DFT results

crystal, symmetry, case, theory, remark, result
(110)-oriented pyrochlore Y2Ti2O7 surface, -, "top layer a half-occupied layer of YTi, then 2 O", r2SCAN, -, "surface relaxation Δz of the outer Ti atoms (relative to the slab center, outward positive) -0.14 Å; surface relaxation Δz of the outer Y atoms (relative to the slab center, outward positive) -0.11 Å"
(112)-oriented Ta5Ge3 surface, I4/mcm, "top layer Ge, then 2 Ta", r2SCAN, -, electron work function 4.41 eV
YZr4O9, P1, "(203) surface, ending in ZrO over O, from the bulk band edges", r2SCAN, -, electron affinity χ 2.23 eV
NaSr3NbO6, R-3c, "(01-12) surface, ending in half a plane of NaSr over O, from the bulk band edges", HSE06, -, ionization potential (IP) 3.88 eV
ZnCN2, I-42d, Al at the Zn position (Al_Zn), HSE06, -, (-1/+1) charge transition level above the VBM 3.69 eV; (-1/+1) charge transition level below the CBM 1.23 eV
Zn2Sn2As3P, C2, "Sn vacancy, in the growth that favours it most", r2SCAN+rVV10 with HSE06 band edges, -, defect formation energy of the -4 charge state for EF at the valence band edge 6.56 eV
(22-1)-oriented KYW2O8 surface, C2/c, "top layer a half-occupied layer of O, then O, KWO, a half-occupied layer of O and YO", r2SCAN, -, height of occupied surface states above the valence-band maximum (VBM) 0.24 eV; average surface stress (fxx + fyy)/2 (positive in tension) 0.5 N/m
LaCrC, P4/nmm, -, r2SCAN+rVV10, -, energy cost of exfoliation per unit area (ΔE_exf) 98.8 meV/Å^2; exfoliation energy per atom 189 meV/atom; exfoliation energy from a more stable stacking 104.0 meV/Å^2; N(EF) of the monolayer 1.07 per eV per atom; work function W of the 2D sheet 3.65 eV
NdBi2O4I, P4/mmm, "Te on I's site, in the growth that favours it most", r2SCAN with HSE06 band edges, -, defect formation energy of the +3 charge state for EF at the valence band edge 0.13 eV; defect formation energy of the +2 charge state for EF at the valence band edge -0.06 eV; defect formation energy of the +1 charge state for EF at the valence band edge -0.09 eV; defect formation energy of the 0 charge state for EF at the valence band edge 0.51 eV; defect formation energy of the -1 charge state for EF at the valence band edge 1.70 eV
(111)-oriented InF2 surface, C2/c, "top layer F, then F and F", r2SCAN, -, average surface stress (fxx + fyy)/2 (positive in tension) 0.0 N/m
Sr3Al2P4, C2/c, "C at the P position (C_P), site 8f at 0.16 0.08 0.58", r2SCAN with HSE06 band edges, -, (-1/0) charge transition level above the VBM 0.58 eV; (-1/0) charge transition level below the CBM 1.40 eV
(001)-oriented Ta3Ge surface, P42/n, "top layer Ta (out of TaGe), then Ge (out of TaGe) and Ta", r2SCAN, -, "surface relaxation Δz of the outer Ta atoms (relative to the slab center, outward positive) -0.40 Å"
LaYZn2As2O2, P4mm, "Cr at the Zn position (Cr_Zn), in the growth that favours it most", r2SCAN with HSE06 band edges, further charges may be stable, defect formation energy of the +1 charge state for EF at the valence band edge 0.36 eV; defect formation energy of the 0 charge state for EF at the valence band edge 0.71 eV; defect formation energy of the -1 charge state for EF at the valence band edge 1.24 eV
(510)-oriented Ni3Pd7 surface, C2/m, "top layer Ni3Pd7, then Ni3Pd7", r2SCAN, -, average surface stress (fxx + fyy)/2 (positive in tension) 2.1 N/m
ZnBe2S3, Fdd2, "F at the S position (F_S), site 16b at 0.02 0.42 0.62", r2SCAN with HSE06 band edges, -, zero-phonon line energy E_ZPL for capture of a hole by the defect with charge -1 2.53 eV; E_rel (h⁺ capture at q = -1) 0.72 eV; average phonon energy for hole capture in charge state -1 36 meV; lower limit on the Huang–Rhys factor for hole capture by a center of charge -1 19.8; crossing-point barrier for nonradiative multiphonon hole capture by the center in charge state -1 1.14 eV; PL peak position for radiative hole capture by the -1 charge state 1.81 eV
ZnIn2SnP4, I-42m, Al at the Zn position (Al_Zn), HSE06, -, (0/+1) charge transition level above the VBM 1.46 eV; (0/+1) charge transition level below the CBM 0.00 eV
NaErO2, C2/c, "Cl at the O position (Cl_O), site 8f at 0.21 0.44 0.21, in the growth that favours it most", r2SCAN with HSE06 band edges, further charges may be stable, formation energy (EF = Eg/2) 1.26 eV
corundum-type Mg4Nb2O9, -, "Nb on the Mg site (Nb_Mg), site 4d at 1/3 2/3 0.31", r2SCAN with HSE06 band edges, -, number of unpaired electrons in the +3 charge state 0.00; number of unpaired electrons in the +2 charge state 1; number of unpaired electrons in the +1 charge state 0.00; number of unpaired electrons in the 0 charge state 1; number of unpaired electrons in the -1 charge state 0.00; number of unpaired electrons in the -2 charge state 1
WOBr4, I4, N at the O position (N_O), r2SCAN+rVV10 with HSE06 band edges, further charges may be stable, (-1/0) charge transition level above the VBM 0.80 eV; (-1/0) charge transition level below the CBM 1.00 eV
SrAl2GeO6, C2/c, Li at the Sr position (Li_Sr), HSE06, further charges may be stable, (-1/0) charge transition level above the VBM 0.66 eV; (-1/0) charge transition level below the CBM 4.96 eV
ZnSc2O4, Fd-3m, Li on Zn's site, DD-RSH-CAM, -, (0/+1) charge transition level above the VBM 1.25 eV; (0/+1) charge transition level below the CBM 5.16 eV; (-1/0) charge transition level above the VBM 1.41 eV; (-1/0) charge transition level below the CBM 5.00 eV
(100)-oriented L21 Pd2TiAl surface, -, "top layer TiAl, then 2 Pd and, on the other side, top layer 2 Pd, then TiAl", r2SCAN, -, γ_avg 2.03 J m⁻²; mean surface stress (fxx + fyy)/2 (tension positive) 2.8 N/m
(010)-oriented Tb6CoTe2 surface, Pmc21, "top layer Tb, then Te", r2SCAN+rVV10, -, average surface stress (fxx + fyy)/2 (positive in tension) 0.0 N/m
Cd2SnGeP4, I-4, self-trapped electron, r2SCAN, no self-trapped carrier was found, trapping energy 0.00 eV